Simulation summary

According to WC, the (001) surface of Nb2WMo6 (C2/m) (9.8 Å film) (remark: doubtful: it includes the strain energy of another functional's geometry) has a surface energy of 3.4 J/m2.